DFT results

ordered Ba0.25Sr0.75AgSb in #12 was studied in BLYP, where its formation enthalpy equals -0.85 eV/atom. Within r2SCAN+rVV10, SrSiSO6 in P312 is found to have a formation enthalpy of -2.27 eV/atom. C1 N4 Ta3 Zr2 in #156 was studied in HSE06 hybrid DFT (remark: doubtful: it includes the strain energy of another functional's geometry), where its formation enthalpy equals -1.08 eV/atom. Within mBEEF, GaAlP2 in P-4m2 is found to have a formation enthalpy of -0.61 eV/atom. Within HSE06 hybrid DFT, CaPbO2S in P4mm (remark: doubtful: it includes the strain energy of another functional's geometry) is found to have a formation enthalpy of -1.52 eV/atom. Within r2SCAN+rVV10, H6 Ir1 Na1 Pb1 in #156 is found to have a formation enthalpy of -0.17 eV/atom. Cs4Li4Te3Se in I4mm was studied in DFT (PBEsol), where its formation enthalpy equals -1.11 eV/atom. Within DFT (PBEsol), Ge1 Ir1 Zr1 in #187 is found to have a formation enthalpy of -0.86 eV/atom. Within PET-MAD-S 1.6 (machine-learned potential), N3 Sn2 Y1 in #139 is found to have a formation enthalpy of -0.31 eV/atom. Within DFT (PBEsol), Au3 Ru1 in #221 is found to have a formation enthalpy of 0.44 eV/atom. Within HSE06 hybrid DFT, ordered In0.25Al0.75Sb0.5P0.5 in #156 is found to have a formation enthalpy of -0.36 eV/atom. Within MACE-MPA-0 (machine-learned potential), Cl3 Li6 N1 in #164 is found to have a formation enthalpy of -1.31 eV/atom. Within SevenNet-0 (machine-learned potential), Au1 Ba2 in #225 is found to have a formation enthalpy of -0.56 eV/atom. Within PET-MAD-S 1.6 (machine-learned potential), ordered Ba0.5Sr0.5AgP in #164 is found to have a formation enthalpy of -0.90 eV/atom. ordered In0.5Al0.5P0.5Sb0.5 in #115 was studied in DFT (PBEsol), where its formation enthalpy equals -0.17 eV/atom. In4AlP4Sb in R3m was studied in DFT-LDA (remark: doubtful: it includes the strain energy of another functional's geometry), where its formation enthalpy equals -0.19 eV/atom. Ir1 Ru1 W2 in #65 was studied in r2SCAN meta-GGA, where its formation enthalpy equals -0.11 eV/atom. Within DFT (PBEsol), Hg1 Pb4 S5 in #166 is found to have a formation enthalpy of -0.44 eV/atom. Within DFT (PBEsol), Ba3 Ge4 Mg5 in #215 is found to have a formation enthalpy of -0.29 eV/atom. RbMg4P2As in P4/mmm was studied in PBEsol+D3(BJ), where its formation enthalpy equals -0.63 eV/atom. Ca1 Nb1 P2 in #166 was studied in HSE06 hybrid DFT (remark: doubtful: it includes the strain energy of another functional's geometry), where its formation enthalpy equals -1.02 eV/atom. Ba3CaFe2Se9 in P3m1 was studied in DFT-LDA (remark: not the ground state; doubtful: it includes the strain energy of another functional's geometry), where its formation enthalpy equals -1.02 eV/atom. AgRhS2 in P3m1 was studied in RPA@r2SCAN, where its formation enthalpy equals -0.40 eV/atom. Within PET-OMAD-S (machine-learned potential), Ge2 Ru2 Sr1 Y1 in #99 is found to have a formation enthalpy of -0.59 eV/atom. Within HSE06 hybrid DFT, Ba2 Ir2 Zn1 in #71 (remark: doubtful: it includes the strain energy of another functional's geometry) is found to have a formation enthalpy of -0.18 eV/atom. As2 Pd2 Y1 in #164 was studied in r2SCAN meta-GGA, where its formation enthalpy equals -0.89 eV/atom. Within r2SCAN meta-GGA, C2 S1 Si1 Ti4 in #187 is found to have a formation enthalpy of -1.17 eV/atom. Within PET-OMat-S (machine-learned potential), ordered GaP0.2As0.4Sb0.4 in #44 is found to have a formation enthalpy of -0.24 eV/atom. Within PET-MAD-S 1.6 (machine-learned potential), Cd2 Hg1 Se1 Te2 in #8 is found to have a formation enthalpy of -0.50 eV/atom. Within r2SCAN+D3(BJ), Cl4 K2 O2 Ru1 in #139 is found to have a formation enthalpy of -1.45 eV/atom. cubic double perovskite Ba2BiTaO6 was studied in r2SCAN+rVV10, where its formation enthalpy equals -2.82 eV/atom. Within r2SCAN meta-GGA, Sc2MoC2 in C2/c is found to have a formation enthalpy of -0.63 eV/atom.